DFT results

[MACE-MPA-0 (machine-learned potential)] Hf₂Ir₃Y₂ (R3̄m, rhombohedral), (101̄1)-oriented surface, d_slab = 7.8 Å: surface energy σ = 1.5 J/m2
[LDA] CaSi₄Sr (I4̄m2, tetragonal), Zr(Ca), 1/5 substitution (remark: doubtful: it includes the strain energy of another functional's geometry): substitutional energy = 0.7 eV
[OFR2] As₄LaLuNa₆ (C2/m, monoclinic): harmonic mean of the directional hole effective masses = 0.581 m_e
[r²SCAN+SOC] AlCInSc₂ (P4/mmm, tetragonal), Sn(In), 1/6 substitution (remark: doubtful: it includes the strain energy of another functional's geometry): substitutional energy = -0.2 eV
[GGA-PBEsol] vanadium digermanide (VGe₂) (I4/mmm, tetragonal), (100)-oriented surface, d_slab = 6.5 Å: work function Φ = 4.5 eV
[mTASK] I₄LiY (P2/m, monoclinic): calculated E_g = 3.9 eV
[HSE] HfPd₂Pt (I4/mmm, tetragonal): density of states within about 0.2 eV of the Fermi energy = 0.280 states/eV per atom, average electron speed at the Fermi level = 6.758 10⁵ m/s
[PET-OMat-S (machine-learned potential)] AlBaHSn (P3m1, trigonal): V/N = 25 Å³/atom
[GGA-PBEsol] La2NBi (P4/nmm), (100) surface, 4.8 Å film: surface energy σ = 0.8 J/m2
[MACE-MPA-0 (machine-learned potential)] Ag₅MgSr (I4̄m2, tetragonal), (100)-oriented surface, d_slab = 3.6 Å: surface energy σ = 0.8 J/m2
[GGA-PBEsol] BGa₂LaRu₂ (P4/mmm, tetragonal), neutral Ga(B), simulation box of 24 atoms: density of states within about 0.4 eV of the Fermi energy = 0.340 states/eV per atom
[r²SCAN] Cs2AuSb (Cmcm), neutral Sb vacancy, 32-atom cell, from the pure elements: formation energy E_f = 2.9 eV